palladium triphosphide in Im-3, cell and coordinates from the r²SCAN meta-GGA by HSE06 + Boltzmann transport with a constant mean free path (remark: not checked against measurements) => three-axis-averaged transverse orbital Δρ/ρ(0) at Bℓ = 100 T nm (ℓ the mean free path) 3.6 %, three-axis-averaged transverse orbital Δρ/ρ(0) at Bℓ = 1000 T nm (ℓ the mean free path) 77 %, orbital Δρ/ρ (B ∥ I, three-axis average, Bℓ = 100 T nm) 2.2 %, orbital Δρ/ρ (B ∥ I, three-axis average, Bℓ = 1000 T nm) 33 %
AgCdSb in F-43m, cell and coordinates from the r²SCAN meta-GGA by r2SCAN+SOC + Boltzmann transport with a constant mean free path (remark: not checked against measurements; without dispersion, so weakly bound layers or chains may lie too far apart) => three-axis-averaged transverse orbital Δρ/ρ(0) at Bℓ = 100 T nm (ℓ the mean free path) 1.1 %, three-axis-averaged transverse orbital Δρ/ρ(0) at Bℓ = 1000 T nm (ℓ the mean free path) 38 %, orbital Δρ/ρ (B ∥ I, three-axis average, Bℓ = 100 T nm) 0.46 %, orbital Δρ/ρ (B ∥ I, three-axis average, Bℓ = 1000 T nm) 9.1 %
fcc iridium in Fm-3m, cell and coordinates from the r²SCAN meta-GGA by LAK + Boltzmann transport with a constant mean free path (remark: not checked against measurements) => three-axis-averaged transverse orbital Δρ/ρ(0) at Bℓ = 100 T nm (ℓ the mean free path) 0.39 %, three-axis-averaged transverse orbital Δρ/ρ(0) at Bℓ = 1000 T nm (ℓ the mean free path) 15 %, orbital Δρ/ρ (B ∥ I, three-axis average, Bℓ = 100 T nm) 0.15 %, orbital Δρ/ρ (B ∥ I, three-axis average, Bℓ = 1000 T nm) 5.8 %
SrNb4O6 in P4/mmm, cell and coordinates from the r²SCAN meta-GGA by PBEsol + Boltzmann transport with a constant mean free path (remark: not checked against measurements) => three-axis-averaged transverse orbital Δρ/ρ(0) at Bℓ = 100 T nm (ℓ the mean free path) 2.3 %, three-axis-averaged transverse orbital Δρ/ρ(0) at Bℓ = 1000 T nm (ℓ the mean free path) 96 %, orbital Δρ/ρ (B ∥ I, three-axis average, Bℓ = 100 T nm) 1.3 %, orbital Δρ/ρ (B ∥ I, three-axis average, Bℓ = 1000 T nm) 17 %
YIr2Si2 in P4/nmm, cell and coordinates from the r²SCAN meta-GGA by r2SCAN+SOC + Boltzmann transport with a constant mean free path (remark: not checked against measurements) => three-axis-averaged transverse orbital Δρ/ρ(0) at Bℓ = 100 T nm (ℓ the mean free path) 1.1 %, three-axis-averaged transverse orbital Δρ/ρ(0) at Bℓ = 1000 T nm (ℓ the mean free path) 32 %, orbital Δρ/ρ (B ∥ I, three-axis average, Bℓ = 100 T nm) 0.21 %, orbital Δρ/ρ (B ∥ I, three-axis average, Bℓ = 1000 T nm) 5.2 %
eta-AuSn4 in Ccce, r2SCAN structure, axes c < a < b by LAK + Boltzmann transport with a constant mean free path (remark: not checked against measurements) => three-axis-averaged transverse orbital Δρ/ρ(0) at Bℓ = 100 T nm (ℓ the mean free path) 4.8 %, three-axis-averaged transverse orbital Δρ/ρ(0) at Bℓ = 1000 T nm (ℓ the mean free path) 85 %, orbital Δρ/ρ (B ∥ I, three-axis average, Bℓ = 100 T nm) 2.2 %, orbital Δρ/ρ (B ∥ I, three-axis average, Bℓ = 1000 T nm) 31 %
Zr5CuSb3 in P63/mcm, cell and coordinates from the r²SCAN meta-GGA by r2SCAN+SOC + Boltzmann transport with a constant mean free path (remark: not checked against measurements) => three-axis-averaged transverse orbital Δρ/ρ(0) at Bℓ = 100 T nm (ℓ the mean free path) 3.1 %, three-axis-averaged transverse orbital Δρ/ρ(0) at Bℓ = 1000 T nm (ℓ the mean free path) 61 %, orbital Δρ/ρ (B ∥ I, three-axis average, Bℓ = 100 T nm) 1.4 %, orbital Δρ/ρ (B ∥ I, three-axis average, Bℓ = 1000 T nm) 22 %
La2Al3Ge4 in Cmce, crystal structure from r2SCAN, cell edges a, c, b in order of increasing length by HSE06 + Boltzmann transport with a constant mean free path (remark: not checked against measurements) => three-axis-averaged transverse orbital Δρ/ρ(0) at Bℓ = 100 T nm (ℓ the mean free path) 2.7 %, three-axis-averaged transverse orbital Δρ/ρ(0) at Bℓ = 1000 T nm (ℓ the mean free path) 57 %, orbital Δρ/ρ (B ∥ I, three-axis average, Bℓ = 100 T nm) 1.2 %, orbital Δρ/ρ (B ∥ I, three-axis average, Bℓ = 1000 T nm) 20 %
Zr2Ni12P7 in P-6, cell and coordinates from the r²SCAN meta-GGA by HSE06 + Boltzmann transport with a constant mean free path (remark: not checked against measurements) => three-axis-averaged transverse orbital Δρ/ρ(0) at Bℓ = 100 T nm (ℓ the mean free path) 2.5 %, three-axis-averaged transverse orbital Δρ/ρ(0) at Bℓ = 1000 T nm (ℓ the mean free path) 64 %, orbital Δρ/ρ (B ∥ I, three-axis average, Bℓ = 100 T nm) 0.79 %, orbital Δρ/ρ (B ∥ I, three-axis average, Bℓ = 1000 T nm) 17 %
BaCuP in P63/mmc, cell and coordinates from the r²SCAN meta-GGA by r2SCAN+SOC + Boltzmann transport with a constant mean free path (remark: not checked against measurements) => three-axis-averaged transverse orbital Δρ/ρ(0) at Bℓ = 100 T nm (ℓ the mean free path) 1.5 %, three-axis-averaged transverse orbital Δρ/ρ(0) at Bℓ = 1000 T nm (ℓ the mean free path) 99 %, orbital Δρ/ρ (B ∥ I, three-axis average, Bℓ = 100 T nm) 0.050 %, orbital Δρ/ρ (B ∥ I, three-axis average, Bℓ = 1000 T nm) 1.4 %
Sr3Rh8B6 in Fmmm, crystal structure from r²SCAN, cell edges a, b, c in order of increasing length by LAK + Boltzmann transport with a constant mean free path (remark: not checked against measurements) => three-axis-averaged transverse orbital Δρ/ρ(0) at Bℓ = 100 T nm (ℓ the mean free path) 2.1 %, three-axis-averaged transverse orbital Δρ/ρ(0) at Bℓ = 1000 T nm (ℓ the mean free path) 61 %, orbital Δρ/ρ (B ∥ I, three-axis average, Bℓ = 100 T nm) 0.62 %, orbital Δρ/ρ (B ∥ I, three-axis average, Bℓ = 1000 T nm) 10 %
Mg3In in R-3m, r2SCAN structure by LAK + Boltzmann transport with a constant mean free path (remark: not checked against measurements) => three-axis-averaged transverse orbital Δρ/ρ(0) at Bℓ = 100 T nm (ℓ the mean free path) 7.5 %, three-axis-averaged transverse orbital Δρ/ρ(0) at Bℓ = 1000 T nm (ℓ the mean free path) 110 %, orbital Δρ/ρ (B ∥ I, three-axis average, Bℓ = 100 T nm) 4.3 %, orbital Δρ/ρ (B ∥ I, three-axis average, Bℓ = 1000 T nm) 50 %
TaIrSi in Pnma, relaxed using the r2SCAN functional, b the shortest axis and c the longest by HSE06 + Boltzmann transport with a constant mean free path (remark: not checked against measurements) => three-axis-averaged transverse orbital Δρ/ρ(0) at Bℓ = 100 T nm (ℓ the mean free path) 2.0 %, three-axis-averaged transverse orbital Δρ/ρ(0) at Bℓ = 1000 T nm (ℓ the mean free path) 69 %, orbital Δρ/ρ (B ∥ I, three-axis average, Bℓ = 100 T nm) 0.94 %, orbital Δρ/ρ (B ∥ I, three-axis average, Bℓ = 1000 T nm) 20 %
Pd5B2 in C2/c, r2SCAN-optimized geometry with lattice parameters b < c < a by r2SCAN + Boltzmann transport with a constant mean free path (remark: not checked against measurements) => three-axis-averaged transverse orbital Δρ/ρ(0) at Bℓ = 100 T nm (ℓ the mean free path) 2.7 %, three-axis-averaged transverse orbital Δρ/ρ(0) at Bℓ = 1000 T nm (ℓ the mean free path) 59 %, orbital Δρ/ρ (B ∥ I, three-axis average, Bℓ = 100 T nm) 1.3 %, orbital Δρ/ρ (B ∥ I, three-axis average, Bℓ = 1000 T nm) 26 %
CaAu in Cmcm, r2SCAN structure, axes a < c < b by PBEsol + Boltzmann transport with a constant mean free path (remark: not checked against measurements) => three-axis-averaged transverse orbital Δρ/ρ(0) at Bℓ = 100 T nm (ℓ the mean free path) 1.1 %, three-axis-averaged transverse orbital Δρ/ρ(0) at Bℓ = 1000 T nm (ℓ the mean free path) 35 %, orbital Δρ/ρ (B ∥ I, three-axis average, Bℓ = 100 T nm) 0.47 %, orbital Δρ/ρ (B ∥ I, three-axis average, Bℓ = 1000 T nm) 14 %
HfSn in P213, cell and coordinates from the r²SCAN meta-GGA by r2SCAN+SOC + Boltzmann transport with a constant mean free path (remark: not checked against measurements; the lattice has imaginary phonons at 295 K in one or more functionals) => three-axis-averaged transverse orbital Δρ/ρ(0) at Bℓ = 100 T nm (ℓ the mean free path) 1.1 %, three-axis-averaged transverse orbital Δρ/ρ(0) at Bℓ = 1000 T nm (ℓ the mean free path) 41 %, orbital Δρ/ρ (B ∥ I, three-axis average, Bℓ = 100 T nm) 0.50 %, orbital Δρ/ρ (B ∥ I, three-axis average, Bℓ = 1000 T nm) 15 %
Cu3Au-type TaIr3, cell and coordinates from the r²SCAN meta-GGA by r2SCAN+SOC + Boltzmann transport with a constant mean free path (remark: not checked against measurements) => three-axis-averaged transverse orbital Δρ/ρ(0) at Bℓ = 100 T nm (ℓ the mean free path) 0.36 %, three-axis-averaged transverse orbital Δρ/ρ(0) at Bℓ = 1000 T nm (ℓ the mean free path) 22 %, orbital Δρ/ρ (B ∥ I, three-axis average, Bℓ = 100 T nm) 0.027 %, orbital Δρ/ρ (B ∥ I, three-axis average, Bℓ = 1000 T nm) 0.67 %
Zr5Te4 in I4/m, cell and coordinates from the r²SCAN meta-GGA by LAK + Boltzmann transport with a constant mean free path (remark: not checked against measurements) => three-axis-averaged transverse orbital Δρ/ρ(0) at Bℓ = 100 T nm (ℓ the mean free path) 2.3 %, three-axis-averaged transverse orbital Δρ/ρ(0) at Bℓ = 1000 T nm (ℓ the mean free path) 65 %, orbital Δρ/ρ (B ∥ I, three-axis average, Bℓ = 100 T nm) 1.2 %, orbital Δρ/ρ (B ∥ I, three-axis average, Bℓ = 1000 T nm) 32 %
SrHg2 in Imma, crystal structure from r²SCAN, cell edges a, b, c in order of increasing length by r2SCAN+SOC + Boltzmann transport with a constant mean free path (remark: not checked against measurements) => three-axis-averaged transverse orbital Δρ/ρ(0) at Bℓ = 100 T nm (ℓ the mean free path) 2.4 %, three-axis-averaged transverse orbital Δρ/ρ(0) at Bℓ = 1000 T nm (ℓ the mean free path) 56 %, orbital Δρ/ρ (B ∥ I, three-axis average, Bℓ = 100 T nm) 0.88 %, orbital Δρ/ρ (B ∥ I, three-axis average, Bℓ = 1000 T nm) 19 %
RhIn3 in P42/mnm, cell and coordinates from the r²SCAN meta-GGA by r2SCAN+SOC + Boltzmann transport with a constant mean free path (remark: not checked against measurements) => three-axis-averaged transverse orbital Δρ/ρ(0) at Bℓ = 100 T nm (ℓ the mean free path) 2.6 %, three-axis-averaged transverse orbital Δρ/ρ(0) at Bℓ = 1000 T nm (ℓ the mean free path) 85 %, orbital Δρ/ρ (B ∥ I, three-axis average, Bℓ = 100 T nm) 1.6 %, orbital Δρ/ρ (B ∥ I, three-axis average, Bℓ = 1000 T nm) 35 %
Zr3Cu4Si2 in P-62m, cell and coordinates from the r²SCAN meta-GGA by LAK + Boltzmann transport with a constant mean free path (remark: not checked against measurements) => three-axis-averaged transverse orbital Δρ/ρ(0) at Bℓ = 100 T nm (ℓ the mean free path) 2.6 %, three-axis-averaged transverse orbital Δρ/ρ(0) at Bℓ = 1000 T nm (ℓ the mean free path) 76 %, orbital Δρ/ρ (B ∥ I, three-axis average, Bℓ = 100 T nm) 0.93 %, orbital Δρ/ρ (B ∥ I, three-axis average, Bℓ = 1000 T nm) 15 %
Pd5ZnSe in P4/mmm, cell and coordinates from the r²SCAN meta-GGA by r2SCAN+SOC + Boltzmann transport with a constant mean free path (remark: not checked against measurements) => three-axis-averaged transverse orbital Δρ/ρ(0) at Bℓ = 100 T nm (ℓ the mean free path) 1.9 %, three-axis-averaged transverse orbital Δρ/ρ(0) at Bℓ = 1000 T nm (ℓ the mean free path) 56 %, orbital Δρ/ρ (B ∥ I, three-axis average, Bℓ = 100 T nm) 0.69 %, orbital Δρ/ρ (B ∥ I, three-axis average, Bℓ = 1000 T nm) 16 %
TaNi2TeSe in Pnma, relaxed using the r2SCAN functional, b the shortest axis and c the longest by PBEsol + Boltzmann transport with a constant mean free path (remark: not checked against measurements; without dispersion, so weakly bound layers or chains may lie too far apart) => three-axis-averaged transverse orbital Δρ/ρ(0) at Bℓ = 100 T nm (ℓ the mean free path) 1.7 %, three-axis-averaged transverse orbital Δρ/ρ(0) at Bℓ = 1000 T nm (ℓ the mean free path) 45 %, orbital Δρ/ρ (B ∥ I, three-axis average, Bℓ = 100 T nm) 1.4 %, orbital Δρ/ρ (B ∥ I, three-axis average, Bℓ = 1000 T nm) 18 %
PdAl in P213, r2SCAN structure by LAK + Boltzmann transport with a constant mean free path (remark: not checked against measurements) => three-axis-averaged transverse orbital Δρ/ρ(0) at Bℓ = 100 T nm (ℓ the mean free path) 1.7 %, three-axis-averaged transverse orbital Δρ/ρ(0) at Bℓ = 1000 T nm (ℓ the mean free path) 63 %, orbital Δρ/ρ (B ∥ I, three-axis average, Bℓ = 100 T nm) 0.62 %, orbital Δρ/ρ (B ∥ I, three-axis average, Bℓ = 1000 T nm) 15 %
La2PI2 in P-3m1, cell and coordinates from the r²SCAN meta-GGA by r2SCAN+SOC + Boltzmann transport with a constant mean free path (remark: not checked against measurements; without dispersion, so weakly bound layers or chains may lie too far apart) => three-axis-averaged transverse orbital Δρ/ρ(0) at Bℓ = 100 T nm (ℓ the mean free path) 0.52 %, three-axis-averaged transverse orbital Δρ/ρ(0) at Bℓ = 1000 T nm (ℓ the mean free path) 34 %, orbital Δρ/ρ (B ∥ I, three-axis average, Bℓ = 100 T nm) 0.20 %, orbital Δρ/ρ (B ∥ I, three-axis average, Bℓ = 1000 T nm) 14 %
La11Ni4In9 in Cmmm, crystal structure from r2SCAN, cell edges c, a, b in order of increasing length by LAK + Boltzmann transport with a constant mean free path (remark: not checked against measurements) => three-axis-averaged transverse orbital Δρ/ρ(0) at Bℓ = 100 T nm (ℓ the mean free path) 5.0 %, three-axis-averaged transverse orbital Δρ/ρ(0) at Bℓ = 1000 T nm (ℓ the mean free path) 110 %, orbital Δρ/ρ (B ∥ I, three-axis average, Bℓ = 100 T nm) 2.1 %, orbital Δρ/ρ (B ∥ I, three-axis average, Bℓ = 1000 T nm) 23 %
CaNi2Ge2 in I4/mmm, cell and coordinates from the r²SCAN meta-GGA by LAK + Boltzmann transport with a constant mean free path (remark: not checked against measurements) => three-axis-averaged transverse orbital Δρ/ρ(0) at Bℓ = 100 T nm (ℓ the mean free path) 1.1 %, three-axis-averaged transverse orbital Δρ/ρ(0) at Bℓ = 1000 T nm (ℓ the mean free path) 33 %, orbital Δρ/ρ (B ∥ I, three-axis average, Bℓ = 100 T nm) 0.64 %, orbital Δρ/ρ (B ∥ I, three-axis average, Bℓ = 1000 T nm) 16 %
B2 CaPd, cell and coordinates from the r²SCAN meta-GGA by r2SCAN + Boltzmann transport with a constant mean free path (remark: not checked against measurements) => three-axis-averaged transverse orbital Δρ/ρ(0) at Bℓ = 100 T nm (ℓ the mean free path) 1.1 %, three-axis-averaged transverse orbital Δρ/ρ(0) at Bℓ = 1000 T nm (ℓ the mean free path) 40 %, orbital Δρ/ρ (B ∥ I, three-axis average, Bℓ = 100 T nm) 0.049 %, orbital Δρ/ρ (B ∥ I, three-axis average, Bℓ = 1000 T nm) 0.60 %
AuCu3-type ScPd3, cell and coordinates from the r²SCAN meta-GGA by LAK + Boltzmann transport with a constant mean free path (remark: not checked against measurements) => three-axis-averaged transverse orbital Δρ/ρ(0) at Bℓ = 100 T nm (ℓ the mean free path) 0.71 %, three-axis-averaged transverse orbital Δρ/ρ(0) at Bℓ = 1000 T nm (ℓ the mean free path) 21 %, orbital Δρ/ρ (B ∥ I, three-axis average, Bℓ = 100 T nm) 0.25 %, orbital Δρ/ρ (B ∥ I, three-axis average, Bℓ = 1000 T nm) 8.5 %
Sc3TlB in Pm-3m, r2SCAN structure by PBEsol + Boltzmann transport with a constant mean free path (remark: not checked against measurements) => three-axis-averaged transverse orbital Δρ/ρ(0) at Bℓ = 100 T nm (ℓ the mean free path) 0.61 %, three-axis-averaged transverse orbital Δρ/ρ(0) at Bℓ = 1000 T nm (ℓ the mean free path) 19 %, orbital Δρ/ρ (B ∥ I, three-axis average, Bℓ = 100 T nm) 0.18 %, orbital Δρ/ρ (B ∥ I, three-axis average, Bℓ = 1000 T nm) 5.1 %
Lu3NiGa5 in P-62m, r2SCAN structure by r2SCAN + Boltzmann transport with a constant mean free path (remark: not checked against measurements) => three-axis-averaged transverse orbital Δρ/ρ(0) at Bℓ = 100 T nm (ℓ the mean free path) 2.5 %, three-axis-averaged transverse orbital Δρ/ρ(0) at Bℓ = 1000 T nm (ℓ the mean free path) 70 %, orbital Δρ/ρ (B ∥ I, three-axis average, Bℓ = 100 T nm) 0.99 %, orbital Δρ/ρ (B ∥ I, three-axis average, Bℓ = 1000 T nm) 18 %
YNi2Ge2 in I4/mmm, cell and coordinates from the r²SCAN meta-GGA by r2SCAN+SOC + Boltzmann transport with a constant mean free path (remark: not checked against measurements) => three-axis-averaged transverse orbital Δρ/ρ(0) at Bℓ = 100 T nm (ℓ the mean free path) 0.85 %, three-axis-averaged transverse orbital Δρ/ρ(0) at Bℓ = 1000 T nm (ℓ the mean free path) 20 %, orbital Δρ/ρ (B ∥ I, three-axis average, Bℓ = 100 T nm) 0.40 %, orbital Δρ/ρ (B ∥ I, three-axis average, Bℓ = 1000 T nm) 8.8 %